* cubic BaMoO₃, Sc_Mo center, 1 out of 8: r2SCAN meta-GGA density of states N(E) averaged over approximately E_F ± 0.4 eV 0.332 states/eV per atom